First-principles data

| Crystal | Case | Functional | Remark | Result |
|---|---|---|---|---|
| bare W(110) | reaction Mo(NtBu)2(NMe2)2 → Mo(NtBu)2(NMe2)* + NMe2* (Mo(NtBu)2(NMe2)2 = bis(tert-butylimido)bis(dimethylamido)molybdenum) at a full inhibitor layer of butanethiol (bound by BuSH → C4H9S* + ½ H2; 6.1 per nm²), less one molecule per cell,, 1.48 nm² cell, gas at 10 Pa | transition-state theory on r²SCAN+rVV10 | not checked against measurements; a surface atom is drawn up, over an unknown barrier; from a constrained structure, not a true saddle; the final products' energy is unknown; the reference layer relaxed to a lower form; with estimated vibrations | log10 of the net rate per site in s⁻¹, ignoring competing reactions (150 °C) -74.4; log10 of the net rate per site in s⁻¹, ignoring competing reactions (250 °C) -61.5; log10 of the net rate per site in s⁻¹, ignoring competing reactions (350 °C) -52.6 |
| bare (100) face of TiN | reaction MoO2Cl2 → MoO2Cl* + Cl* at a full inhibitor layer of 1,3-diisopropylimidazol-2-ylidene (bound by IiPr → C9H15N2* + ½ H2; 1.7 per nm²), 1.78 nm² surface unit cell, gas-phase pressure of 10 Pa | transition-state theory on r²SCAN+rVV10 | not checked against measurements; from a constrained structure, not a true saddle; its electronic state is in doubt; the product can fall back, so it assumes a further step that takes 1 s; with estimated vibrations | log10 of the net rate per site in s⁻¹, ignoring competing reactions (250 °C) -2.4; log10 of the net rate per site in s⁻¹, ignoring competing reactions (400 °C) -1.6; log10 of the net rate per site in s⁻¹, ignoring competing reactions (550 °C) -1.1 |
| (0001)-oriented Ru with a (2×2) superstructure of hcp-bound O (one O per four surface Ru atoms) | reaction Ru(tmm)(CO)3 → C7H5O3Ru* + H* (by C-H scission, on the surface's metal atoms; Ru(tmm)(CO)3 = tricarbonyl(trimethylenemethane)ruthenium) at a full inhibitor layer of (dimethylamino)trimethylsilane (bound by SiMe3(NMe2) → SiC3H9* + C2H6N*; 1.1 per nm²), 1.76 nm² surface unit cell, gas-phase pressure of 10 Pa | transition-state theory on optB88-vdW//r²SCAN+rVV10 | not checked against measurements; assumes that the H is carried off; no path to this product was searched; the inhibitors move aside, over an unknown barrier; with estimated vibrations | log10 of the net rate per site in s⁻¹, ignoring competing reactions (150 °C) 4.2; log10 of the net rate per site in s⁻¹, ignoring competing reactions (250 °C) 4.1; log10 of the net rate per site in s⁻¹, ignoring competing reactions (350 °C) 3.6 |
| clean (111) facet of Cu | reaction Ru(EtCp)2 → C14H17Ru* + H* (by C-H scission; Ru(EtCp)2 = bis(ethylcyclopentadienyl)ruthenium) at a full inhibitor layer of p-toluidine (bound by toluidine → C7H8N* + ½ H2; 4.0 per nm²), less one molecule per cell,, 1.48 nm² surface unit cell, gas-phase pressure of 10 Pa | transition-state theory on optB88-vdW//r²SCAN+rVV10 | not checked against measurements; an unconfirmed saddle; assumes that the H is carried off; the inhibitors move aside, over an unknown barrier; with estimated vibrations | log10 of the net rate per site in s⁻¹, ignoring competing reactions (150 °C) -0.3; log10 of the net rate per site in s⁻¹, ignoring competing reactions (250 °C) -0.4; log10 of the net rate per site in s⁻¹, ignoring competing reactions (350 °C) -0.4 |